Computed values

We ran PBE+D3(BJ) on trigonal VSnTe4 (P3m1) and found that its enthalpy of formation is -0.13 eV per atom.